r2SCAN predicts that a neutral missing Lu atom in monoclinic Li3LuBr6 (C2, monoclinic) (50-atom supercell) has an average outward displacement of the defect's nearest neighbors of -0.218 angstrom and a maximum change in position of a host atom of 0.752 angstrom.

r2SCAN gives a neutral Ru-on-Cr antisite defect in tetragonal CrRu2Co (P4/mmm, tetragonal) (32-atom supercell) (remark: doubtful) an average outward displacement of the defect's nearest neighbors of 0.001 angstrom and a maximum change in position of a host atom of 0.018 angstrom.

r2SCAN gives a neutral Sn-on-Nb antisite defect (site 5 of 6) in orthorhombic Nb14PtSn (Cmmm, orthorhombic) (32-atom supercell) an average outward displacement of the defect's nearest neighbors of 0.034 angstrom and a maximum change in position of a host atom of 0.136 angstrom.

r2SCAN gives a neutral missing Ta atom (next to 8 W) in tetragonal Ta4NbW11 (P-4m2, tetragonal) (32-atom supercell) an average outward displacement of the defect's nearest neighbors of -0.053 angstrom and a maximum change in position of a host atom of 0.061 angstrom.

r2SCAN gives a neutral missing Zn atom (5-fold site) in tetragonal Sr3YZn4 (P4/mmm, tetragonal) (32-atom supercell) an average outward displacement of the defect's nearest neighbors of -0.016 angstrom and a maximum change in position of a host atom of 0.096 angstrom.

r2SCAN gives a neutral missing Al atom (site 2 of 3) in triclinic InAl3B2P6 (P1, triclinic) (24-atom supercell) (remark: doubtful: the cell, or its vacuum, may be too small for this result) an average outward displacement of the defect's nearest neighbors of 0.264 angstrom and a maximum change in position of a host atom of 0.712 angstrom.

r2SCAN gives a neutral In-on-Ga antisite defect (site 5 of 6) in monoclinic InGa6Sb7 (Cm, monoclinic) (42-atom supercell) an average outward displacement of the defect's nearest neighbors of 0.128 angstrom and a maximum change in position of a host atom of 0.137 angstrom.

r2SCAN predicts that a neutral missing Pt atom in rhombohedral Pt3Ag5 (R-3m, rhombohedral) (32-atom supercell) has an average outward displacement of the defect's nearest neighbors of -0.027 angstrom and a maximum change in position of a host atom of 0.085 angstrom.

r2SCAN predicts that a neutral Pt-on-Ge antisite in Pt5NiGeSi2 (C2) (36-atom cell) has an average outward displacement of the defect's nearest neighbors of 0.069 angstrom and a maximum change in position of a host atom of 0.100 angstrom.

r2SCAN gives a neutral missing Al atom (next to 6 Al, 2 Co, 2 Ir and 4 Ni) in orthorhombic IrCoNiAl3 (Amm2, orthorhombic) (24-atom supercell) an average outward displacement of the defect's nearest neighbors of -0.016 angstrom and a maximum change in position of a host atom of 0.042 angstrom.

r2SCAN gives a neutral missing S atom in orthorhombic FeS2 (24-atom supercell) an average outward displacement of the defect's nearest neighbors of -0.010 angstrom and a maximum change in position of a host atom of 0.236 angstrom.

HSE06 predicts that a neutral B vacancy (site 2 of 2) in Ca4LuB3O10 (Cm) (36-atom cell) has an average outward displacement of the defect's nearest neighbors of -0.164 angstrom and a maximum change in position of a host atom of 0.622 angstrom.

HSE06 gives a neutral missing Mn atom in monoclinic Na3Mn2SbO6 (C2/m, monoclinic) (48-atom supercell) an average outward displacement of the defect's nearest neighbors of 0.201 angstrom and a maximum change in position of a host atom of 0.339 angstrom.

r2SCAN gives a neutral missing Nb atom (site 5 of 5) in tetragonal Nb14ZnSn (P4/mmm, tetragonal) (32-atom supercell) (remark: doubtful: the result may have an error that comes from the set-up or the analysis) an average outward displacement of the defect's nearest neighbors of -0.018 angstrom.

r2SCAN predicts that a neutral missing Ti atom (site 3 of 3) in rhombohedral Ti5Ga2N3 (R-3m, rhombohedral) (40-atom supercell) has an average outward displacement of the defect's nearest neighbors of 0.053 angstrom and a maximum change in position of a host atom of 0.087 angstrom.

r2SCAN gives a neutral Bi-on-Cd antisite defect in orthorhombic Cd2BiAsO6 (Cmc21, orthorhombic) (40-atom supercell) an average outward displacement of the defect's nearest neighbors of 0.026 angstrom and a maximum change in position of a host atom of 0.231 angstrom.

r2SCAN gives a neutral Y-on-K antisite defect (site 1 of 2) in monoclinic K2YSbS4 (P2/m, monoclinic) (32-atom supercell) an average outward displacement of the defect's nearest neighbors of -0.386 angstrom and a maximum change in position of a host atom of 0.560 angstrom.

r2SCAN predicts that a neutral missing Ge atom (next to 4 Sn) in tetragonal Sn2SiGe3 (I-4m2, tetragonal) (30-atom supercell) has an average outward displacement of the defect's nearest neighbors of -0.399 angstrom and a maximum change in position of a host atom of 0.476 angstrom.

r2SCAN predicts that a neutral Ti-on-Co antisite defect (6-fold site) in orthorhombic Co2TiO4 (Imma, orthorhombic) (28-atom supercell) (remark: not the ground state) has an average outward displacement of the defect's nearest neighbors of -0.110 angstrom and a maximum change in position of a host atom of 0.148 angstrom.

PBEsol predicts that a neutral Co-on-Ga antisite defect (12-fold site) in monoclinic Co5Ga6 (C2/m, monoclinic) (33-atom supercell) has an average outward displacement of the defect's nearest neighbors of -0.030 angstrom and a maximum change in position of a host atom of 0.093 angstrom.

r2SCAN gives a neutral Ti-on-vanadium antisite defect (site 2 of 2) in rhombohedral V2Ti2MoC5 (R3m, rhombohedral) (40-atom supercell) an average outward displacement of the defect's nearest neighbors of 0.029 angstrom and a maximum change in position of a host atom of 0.112 angstrom.

r2SCAN gives a neutral Ir vacancy (site 2 of 3) in La2Ir4CuGa3 (P-4m2) (30-atom cell) an average outward displacement of the defect's nearest neighbors of -0.123 angstrom and a maximum change in position of a host atom of 0.148 angstrom.

r2SCAN predicts that a neutral Cd-on-Zn antisite defect in tetragonal CdZnO2 (P-4m2, tetragonal) (32-atom supercell) has an average outward displacement of the defect's nearest neighbors of 0.187 angstrom and a maximum change in position of a host atom of 0.195 angstrom.

r2SCAN predicts that a neutral missing N atom (site 1 of 2) in monoclinic Al5N4As (Cm, monoclinic) (30-atom supercell) has an average outward displacement of the defect's nearest neighbors of 0.001 angstrom and a maximum change in position of a host atom of 0.337 angstrom.